Computed values

When the reaction O-H* + GeCl4 + NMe3 → O-GeCl3* + NMe3·HCl (first ligand exchange) on α-cristobalite SiO2(101) with 4.9 single silanols per nm² (1.63 nm² cell) is calculated with rev-vdW-DF2//r2SCAN+rVV10 (remark: not checked against measurements), the E$_{coads}$ of both molecules prior to reaction, negative for binding is -1.35 eV, the reaction energy from separated reactants to separated products is -0.45 eV, the E(separated products) − E(separated reactants) at the best site found is -0.67 eV, the reaction energy ΔE from non-interacting reactants to adsorbed products, desorption not included is -1.63 eV and the desorption energy of the gaseous byproduct is 1.18 eV. We ran r2SCAN+rVV10 on the etch step (*N)(*O)2Si(NH2) + HF(g) + HF(g) → (*O)2SiF(NH2) + *NH + HF(g) (HF breaking the Si-N back bond, with a second HF as the proton's relay) on amorphous Si$_2$N$_2$O with surface concentrations [NH$_2$] = 1.7 nm⁻², [OH] = 3.4 nm⁻² and [NH] = 3.4 nm⁻² (site: Si, initial bonds: O 1.63 Å, O 1.64 Å, N 1.71 Å, N 1.72 Å, bond broken: 1.72 Å, cell area: 1.18 nm²) (remark: not checked against measurements; one patch of a glass that a learned potential made; one site of one small amorphous model; the surface is metastable, as it has a lower form) and found that its total adsorption energy of the two co-adsorbed reactants (negative for exothermic adsorption) is -1.82 eV and its ΔE$_r$ for the most favorable site identified (isolated reactants → isolated products) is -0.67 eV. When the etch step (*Ge)(*Si)Si(OH)2 + H2O(g) + H2O(g) → (*Si)Si(OH)3 + *GeH + H2O(g) (H2O breaking the Si-Ge back bond, with a second H2O as the proton's relay; once the site has reacted with 1 H2O) on Si$_{0.5}$Ge$_{0.5}$(100)-(2×1):H (one H per dimer atom) (at the Si whose 2.40 Å bond ruptures, initially bound to O at 1.64 and 1.65 Å, Si at 2.36 Å and Ge at 2.40 Å, lateral cell area 1.22 nm²) is calculated with r2SCAN+rVV10 (remark: not checked against measurements; one random arrangement of the alloy), the total adsorption energy of the two co-adsorbed reactants (negative for exothermic adsorption) is -1.10 eV, the reaction energy from separated reactants to separated products is -0.70 eV, the adsorbed product complex energy with respect to the isolated reactants is -1.04 eV and the desorption energy E$_{des}$ of the volatile product is 0.35 eV. When the etch step *In + *OH + HF(g) + H2O(g) → *In-F + H2O(g) + H2O(g) (HF turning OH into H2O, with H2O as the proton's relay) on hydroxylated bixbyite In$_2$O$_3$ (111) surface at a bridging-OH density of 3.4 nm⁻² (1.78 nm² supercell) is calculated with HSE06-D3(BJ)//r2SCAN+rVV10 (remark: not checked against measurements), the total adsorption energy of the two co-adsorbed reactants (negative for exothermic adsorption) is -1.69 eV, the reaction energy from separated reactants to separated products is -0.38 eV and the adsorbed product complex energy with respect to the isolated reactants is -2.24 eV. When the etch step (*N)SiF3 + HF(g) + MeOH(g) → *NH + CH3OH(g) + SiF4(g) (HF breaking the last Si-N back bond, with MeOH as the proton's relay; once the site has reacted with 2 HF; the site also has a dative bond) on (0001)-oriented β-Si$_3$N$_4$ covered by NH$_2$ and NH species at respective areal densities of 6.0 and 6.0 per nm² (1.50 nm² supercell) is calculated with rev-vdW-DF2//r2SCAN+rVV10 (remark: not checked against measurements; the reference surface relaxed to a lower form), the total adsorption energy of the two co-adsorbed reactants (negative for exothermic adsorption) is -1.24 eV and the reaction energy from separated reactants to separated products is -0.52 eV. We ran HSE06-D3(BJ)//r2SCAN+rVV10 on the etch step *Sn + *OH + HF(g) + HF(g) → *Sn-F + HF(g) + H2O(g) (HF turning OH into H2O, with a second HF as the proton's relay) on hydroxylated rutile SnO2(110), with 4.7 terminal OH and 4.7 bridging OH per nm² (1.29 nm² supercell) (remark: not checked against measurements; sensitive to the slab's thickness) and found that its total adsorption energy of the two co-adsorbed reactants (negative for exothermic adsorption) is -1.17 eV, its reaction energy from separated reactants to separated products is -0.17 eV, its adsorbed product complex energy with respect to the isolated reactants is -1.37 eV and its energy cost of releasing both volatile products from the surface into the gas phase is 1.19 eV. We ran RPBE//r2SCAN+rVV10 on the etch step *Ga + *OH + HCl(g) + H2O(g) → *Ga-Cl + H2O(g) + H2O(g) (HCl turning OH into H2O, with H2O as the proton's relay) on hydroxylated β-Ga2O3(010), with 5.8 terminal OH and 5.8 bridging OH per nm² (1.37 nm² cell) (remark: not checked against measurements) and found that its total adsorption energy of the two co-adsorbed reactants (negative for exothermic adsorption) is -0.07 eV, its reaction energy from separated reactants to separated products is 0.05 eV, its ΔE$_r$ for the most favorable site identified (isolated reactants → isolated products) is -0.54 eV and its adsorbed product complex energy with respect to the isolated reactants is -0.84 eV. When the etch step *Zn + *OH + HF(g) + NH3(g) → *Zn-F + H2O(g) + NH3(g) (HF turning OH into H2O, with NH3 as the proton's relay, with its F going to Zn) on amorphous InGaZnO4 with 6.9 OH per nm² (1.16 nm² cell) is calculated with RPBE//r2SCAN+rVV10 (remark: not checked against measurements; one patch of a glass that a learned potential made; the surface is metastable, as it has a lower form), the total adsorption energy of both molecules before reaction, negative if bound is -0.44 eV, the reaction energy from the separated reactants to the separated products is 0.29 eV and the E$_{rxn}$ at the best site found, isolated reactants to isolated products is -0.33 eV. We ran RPBE//r2SCAN+rVV10 on the etch step (*Ge)GeBr3 + HF(g) + H2O(g) → *GeH + GeBr3F(g) + H2O(g) (HF breaking the last Ge-Ge back bond, with H2O as the proton's relay) on (111) surface of germanium with every outermost atom terminated by a single hydrogen atom (1.25 nm² supercell) (remark: not checked against measurements) and found that its total adsorption energy of the two co-adsorbed reactants (negative for exothermic adsorption) is -0.27 eV, its reaction energy from separated reactants to separated products is -0.09 eV, its adsorbed product complex energy with respect to the isolated reactants is 0.15 eV and its energy cost of releasing both volatile products from the surface into the gas phase is -0.24 eV. When the etch step *Ga + *OH + HF(g) + HF(g) → *Ga-F + HF(g) + H2O(g) (HF turning OH into H2O, with a second HF as the proton's relay) on GaN(0001) with 75% of the surface Ga atoms terminated by OH and 25% by H$_2$O (surface unit cell of 1.05 nm²) is calculated with rev-vdW-DF2//r2SCAN+rVV10 (remark: not checked against measurements; other bonds change too; the polar slab has an unscreened field; the surface is metastable, as it has a lower form), the total adsorption energy of both molecules before reaction, negative if bound is -1.20 eV. When the etch step *Y + *OH + HCl(g) + H2O(g) → *Y-Cl + H2O(g) + H2O(g) (HCl turning OH into H2O, with H2O as the proton's relay) on hydroxylated bixbyite Y2O3(111), with 3.1 bridging OH per nm² (1.94 nm² cell) is calculated with RPBE//r2SCAN+rVV10 (remark: not checked against measurements), the total adsorption energy of both molecules before reaction, negative if bound is -0.23 eV, the reaction energy from the separated reactants to the separated products is -0.94 eV, the final-state energy before desorption, relative to the separated reactants is -1.64 eV and the total desorption energy of both volatile products is 0.70 eV.